Calculated properties

* orthorhombic FeNiB (110) (space group Fmmm), 5.3 Å thick: LDA E_vac − E_F 4.62 eV
* TaGaAs (space group C2), (001) surface, 18.0 Å film: PBEsol E_vac − E_F 4.21 eV
* orthorhombic MgCdZn2O4 (010) (space group Amm2), 12.0 Å thick: r²SCAN E_vac − E_F 5.44 eV
* tetragonal NbP (110) (space group I4_1md), 10.6 Å thick: PBE E_vac − E_F 3.95 eV
* monoclinic HfPtSe3Te (space group Pm), ultrathin sheet, 2 ML: rev-vdW-DF2 (remark: doubtful) E_vac − E_F 5.05 eV
* B1 YSe (001), 8.5 Å thick: optB86b-vdW E_vac − E_F 2.76 eV
* Co, (001)-oriented film, thickness of about 12 Å, with substitution of the outermost Co by Cu: PW91 E_vac − E_F 4.64 eV
* Sn2S2TeSe, ultrathin sheet: PBEsol (remark: doubtful) E_vac − E_F 4.95 eV
* TaWSi4 (space group Cmmm), (010) surface, 4.0 Å film: PBEsol E_vac − E_F 4.47 eV
* NiAl, (110)-oriented film, thickness of about 12 Å, with substitution of the outermost Al by Pt: r²SCAN E_vac − E_F 5.16 eV
* FeSi-type PdAl (001), 4.9 Å thick: PBEsol E_vac − E_F 4.65 eV
* SrNi2Ge2 (space group I4/mmm), (100) surface, 8.3 Å film: PBE E_vac − E_F 3.88 eV
* monoclinic Ti3TaNi2Al6 (100) (space group P2/m), 13.5 Å thick: PBE E_vac − E_F 4.67 eV
* monoclinic Ru2GeSi (100) (space group P2_1), 9.6 Å thick: PBE E_vac − E_F 4.58 eV
* TaMo3Se8, ultrathin sheet: r²SCAN E_vac − E_F 5.47 eV
* LiMgN (space group Pnma), (001) surface, 5.0 Å film: PBE E_vac − E_F 2.69 eV
* tetragonal Mn2ZnAl (110) (space group P4/mmm), 5.8 Å thick: PBE E_vac − E_F 4.30 eV
* trigonal CoCl2 (space group P-3m1), ultrathin sheet, 3 ML: LDA E_vac − E_F 6.23 eV
* AlB2-type MgB2 (space group P6/mmm), (11-20) surface, 10.6 Å film: LDA E_vac − E_F 4.67 eV
* FeSi-type AuBe (001), 7.0 Å thick: PBEsol E_vac − E_F 4.93 eV
* Si2CO2, Al substituting for Si in a sheet, 1 in 8: PBE (remark: doubtful) E_vac − E_F 6.97 eV
* CaSiGe (space group R3m), (11-20) surface, 5.8 Å film: r2SCAN+D3(BJ) E_vac − E_F 3.64 eV
* tetragonal WB (110), 4.4 Å thick: r²SCAN E_vac − E_F 4.67 eV
* Fe3Si (space group Fm-3m), (110) surface, 5.9 Å film: LDA E_vac − E_F 5.12 eV
* monoclinic TaNbP4 (010) (space group Cm), 4.9 Å thick: PBE E_vac − E_F 4.24 eV
* ZrRuSi2 (space group Pmc21), (010) surface, 14.1 Å film: PBE E_vac − E_F 2.93 eV
* Ta2PdS6 (space group C2/m), sheet, 1 layer: LDA E_vac − E_F 5.81 eV
* Ti2AlN (space group P63/mmc), (11-20) surface, 7.5 Å film: r²SCAN E_vac − E_F 3.29 eV
* CuSnO2 (space group P4mm), sheet, 2 layers: PBEsol (remark: doubtful) E_vac − E_F 5.30 eV
* PbSiAs2 (space group R3m), sheet, 2 layers: PBE+D3(BJ) (remark: doubtful) E_vac − E_F 3.71 eV
* MgTiAgTl, (110)-oriented film, thickness of about 10 Å, with substitution of the outermost Tl by Pb: r²SCAN (remark: doubtful) E_vac − E_F 4.04 eV
* orthorhombic CuSn4 (110) (space group Ccce), 5.6 Å thick: r2SCAN+SOC E_vac − E_F 4.41 eV